Q: What does r2SCAN give for Rh2Mg11 in I-43m?
A: The bare intraband plasma frequency ħω_p is 4.33 eV, the first (lowest) plasmon energy is 11.81 eV, the LSPR quality factor −ε′/ε″ (λ = 633 nm) is 0.41, the solar absorptance of an opaque sample is 32 %, the VLT (10 nm film) is 19 % and the absorptive part ε2 of the interband dielectric function averaged from 800 to 2500 nm is 34.

Q: What does r²SCAN+rVV10 give for LaSnSe in I4/mmm?
A: The bare intraband plasma frequency ħω_p is 4.75 eV, the lowest unscreened intraband plasma energy over electric-field directions is 1.29 eV, the first (lowest) plasmon energy is 13.80 eV, the solar absorptance of an opaque sample is 51 %, the VLT (10 nm film) is 51 % and the width of the photon-energy range with hyperbolic dispersion is 0.59 eV.

Task: estimate the r2SCAN result for AuPdLa6 in I4/mmm.
Answer: bare intraband plasma frequency ħω_p 3.27 eV, lowest unscreened intraband plasma energy over electric-field directions 2.94 eV, first (lowest) plasmon energy 10.27 eV, LSPR quality factor −ε′/ε″ (λ = 633 nm) 0.78, solar absorptance of an opaque sample 31 % and VLT (10 nm film) 23 %

Q: What does r2SCAN give for SnZnPd4Sc2 in R-3m?
A: The bare intraband plasma frequency ħω_p is 4.37 eV, the lowest unscreened intraband plasma energy over electric-field directions is 3.63 eV, the first (lowest) plasmon energy is 12.63 eV, the LSPR quality factor −ε′/ε″ (λ = 633 nm) is 0.64, the solar absorptance of an opaque sample is 41 % and the VLT (10 nm film) is 52 %.

Q: What does r2SCAN give for MgPt2Si in Cmcm?
A: The bare intraband plasma frequency ħω_p is 5.29 eV, the lowest unscreened intraband plasma energy over electric-field directions is 4.09 eV, the first (lowest) plasmon energy is 19.85 eV, the LSPR quality factor −ε′/ε″ (λ = 633 nm) is 0.13, the solar absorptance of an opaque sample is 42 % and the VLT (10 nm film) is 32 %.

Task: estimate the r2SCAN result for Au2RhNi in P4mm.
Answer: bare intraband plasma frequency ħω_p 5.79 eV, lowest unscreened intraband plasma energy over electric-field directions 5.46 eV, LSPR quality factor −ε′/ε″ (λ = 633 nm) 0.63, solar absorptance of an opaque sample 29 %, VLT (10 nm film) 20 % and width of the photon-energy range with hyperbolic dispersion 0.00 eV

Q: What does r2SCAN give for AlNi6Ca2Si in R-3?
A: The bare intraband plasma frequency ħω_p is 3.03 eV, the lowest unscreened intraband plasma energy over electric-field directions is 1.67 eV, the first (lowest) plasmon energy is 12.23 eV, the LSPR quality factor −ε′/ε″ (λ = 633 nm) is 0.13, the solar absorptance of an opaque sample is 41 % and the VLT (10 nm film) is 28 %.

Q: What does r2SCAN give for Cu8Ni4Ca in I4/mmm?
A: The bare intraband plasma frequency ħω_p is 4.31 eV, the lowest unscreened intraband plasma energy over electric-field directions is 4.20 eV, the first (lowest) plasmon energy is 8.12 eV, the LSPR quality factor −ε′/ε″ (λ = 633 nm) is 0.33, the solar absorptance of an opaque sample is 35 % and the VLT (10 nm film) is 26 %.

Task: estimate the r2SCAN result for In4ZnRh5 in P4/mmm.
Answer: bare intraband plasma frequency ħω_p 4.45 eV, lowest unscreened intraband plasma energy over electric-field directions 4.09 eV, first (lowest) plasmon energy 12.83 eV, LSPR quality factor −ε′/ε″ (λ = 633 nm) 0.01, solar absorptance of an opaque sample 46 % and VLT (10 nm film) 28 %

Q: What does r2SCAN give for Sc4Ir2Ag in R-3m?
A: The bare intraband plasma frequency ħω_p is 3.99 eV, the lowest unscreened intraband plasma energy over electric-field directions is 3.93 eV, the first (lowest) plasmon energy is 12.33 eV, the solar absorptance of an opaque sample is 49 %, the VLT (10 nm film) is 31 % and the width of the photon-energy range with hyperbolic dispersion is 0.00 eV.

Q: What does r2SCAN give for IrSrSb in Pnma?
A: The bare intraband plasma frequency ħω_p is 3.48 eV, the lowest unscreened intraband plasma energy over electric-field directions is 2.81 eV, the first (lowest) plasmon energy is 13.56 eV, the LSPR quality factor −ε′/ε″ (λ = 633 nm) is 0.17, the solar absorptance of an opaque sample is 48 % and the VLT (10 nm film) is 48 %.

Q: What does r²SCAN+rVV10 give for VNbCSe2 in P3m1?
A: The bare intraband plasma frequency ħω_p is 2.40 eV, the lowest unscreened intraband plasma energy over electric-field directions is 0.66 eV, the first (lowest) plasmon energy is 8.39 eV, the solar absorptance of an opaque sample is 52 %, the VLT (10 nm film) is 29 % and the width of the photon-energy range with hyperbolic dispersion is 0.00 eV.

Q: What does r2SCAN give for GaMoHf2 in P4/mmm?
A: The bare intraband plasma frequency ħω_p is 4.60 eV, the lowest unscreened intraband plasma energy over electric-field directions is 4.23 eV, the first (lowest) plasmon energy is 17.44 eV, the solar absorptance of an opaque sample is 46 %, the VLT (10 nm film) is 22 % and the width of the photon-energy range with hyperbolic dispersion is 0.00 eV.

Task: estimate the r2SCAN result for Al4CoNd in Pmma.
Answer: bare intraband plasma frequency ħω_p 2.02 eV, lowest unscreened intraband plasma energy over electric-field directions 1.87 eV, first (lowest) plasmon energy 14.97 eV, solar absorptance of an opaque sample 43 %, VLT (10 nm film) 20 % and width of the photon-energy range with hyperbolic dispersion 0.00 eV

Q: What does r2SCAN give for Ga2Pd4Li3 in P-3m1?
A: The bare intraband plasma frequency ħω_p is 6.07 eV, the lowest unscreened intraband plasma energy over electric-field directions is 5.31 eV, the LSPR quality factor −ε′/ε″ (λ = 633 nm) is 1.1, the solar absorptance of an opaque sample is 30 %, the VLT (10 nm film) is 39 % and the width of the photon-energy range with hyperbolic dispersion is 0.00 eV.

Task: estimate the r2SCAN result for Pd6MgAs2 in C2/m.
Answer: bare intraband plasma frequency ħω_p 4.55 eV, lowest unscreened intraband plasma energy over electric-field directions 4.05 eV, first (lowest) plasmon energy 15.52 eV, LSPR quality factor −ε′/ε″ (λ = 633 nm) 0.45, solar absorptance of an opaque sample 37 % and VLT (10 nm film) 30 %